{"formula": "In2C3N6", "sg": "C2/m", "case": "+1.5% uniaxial strain along [100]", "xc": "hybrid DFT (HSE06)", "remark": "without LO-TO splitting", "highest phonon wavenumber at q = 0 (without LO–TO splitting) [cm⁻¹]": 2164}
{"formula": "CuZrMg2", "sg": "I4/mmm, no. 139", "xc": "PET-OMat-S (machine-learned potential)", "remark": "without LO-TO splitting", "highest phonon wavenumber at q = 0 (without LO–TO splitting) [cm⁻¹]": 256}
{"formula": "Sr2H3Br", "sg": "P-3m1", "case": "on the lattice of Ba2H3Br", "xc": "BLYP", "remark": "without LO-TO splitting", "highest phonon wavenumber at q = 0 (without LO–TO splitting) [cm⁻¹]": 777}
{"formula": "AuRu2Ca3", "sg": "P4/mmm, no. 123", "xc": "MACE-MPA-0 (machine-learned potential)", "remark": "without LO-TO splitting", "highest phonon wavenumber at q = 0 (without LO–TO splitting) [cm⁻¹]": 225}
{"formula": "half-Heusler CuMgSb", "xc": "DFT (LDA)", "remark": "without LO-TO splitting", "highest phonon wavenumber at q = 0 (without LO–TO splitting) [cm⁻¹]": 222}
{"formula": "Sn2HfS4Se2", "sg": "P-3m1, no. 164", "xc": "r2SCAN+D3(BJ)", "remark": "without LO-TO splitting", "highest phonon wavenumber at q = 0 (without LO–TO splitting) [cm⁻¹]": 340}
{"formula": "ordered Cd0.5Hg0.25Zn0.25S", "sg": "R3m, no. 160", "case": "+3% axial strain in the [1-100] direction", "xc": "DFT (r2SCAN)", "remark": "without LO-TO splitting", "highest phonon wavenumber at q = 0 (without LO–TO splitting) [cm⁻¹]": 320}
{"formula": "B1 YN", "case": "[001]–[110] shear strain: +2.4%", "xc": "SG4", "remark": "without LO-TO splitting", "highest phonon wavenumber at q = 0 (without LO–TO splitting) [cm⁻¹]": 201}
{"formula": "GaBP2", "sg": "P-4m2, no. 115", "case": "biaxially strained by +1.2% in the (110) plane", "xc": "DFT (PBEsol)", "remark": "without LO-TO splitting", "highest phonon wavenumber at q = 0 (without LO–TO splitting) [cm⁻¹]": 666}
{"formula": "Cu2HgPbS4", "sg": "I-42m", "case": "at 2 GPa", "xc": "SevenNet-0 (machine-learned potential)", "remark": "without LO-TO splitting", "highest phonon wavenumber at q = 0 (without LO–TO splitting) [cm⁻¹]": 272}
{"formula": "In4N3Sb", "sg": "Pm", "xc": "DFT (r2SCAN)", "remark": "without LO-TO splitting", "highest phonon wavenumber at q = 0 (without LO–TO splitting) [cm⁻¹]": 525}
{"formula": "Al4NbZr", "sg": "F-43m, no. 216", "case": "biaxially strained by +0.5% in the (001) plane", "xc": "PET-OMat-S (machine-learned potential)", "remark": "without LO-TO splitting", "highest phonon wavenumber at q = 0 (without LO–TO splitting) [cm⁻¹]": 500}
{"formula": "In7P2AsSb4", "sg": "R3m, no. 160", "xc": "DFT (r2SCAN)", "remark": "without LO-TO splitting", "highest phonon wavenumber at q = 0 (without LO–TO splitting) [cm⁻¹]": 303}
{"formula": "hcp Cd", "case": "at a pressure of 3 GPa", "xc": "SOGGA", "remark": "without LO-TO splitting", "highest phonon wavenumber at q = 0 (without LO–TO splitting) [cm⁻¹]": 121}
{"formula": "Hf3Se4Te2", "sg": "C2/m", "xc": "rVV10", "remark": "without LO-TO splitting", "highest phonon wavenumber at q = 0 (without LO–TO splitting) [cm⁻¹]": 197}
{"formula": "Al2BAs3", "sg": "I-4m2", "case": "-1.5% biaxial strain in the (001) plane", "xc": "DFT (PBEsol)", "remark": "without LO-TO splitting", "highest phonon wavenumber at q = 0 (without LO–TO splitting) [cm⁻¹]": 591}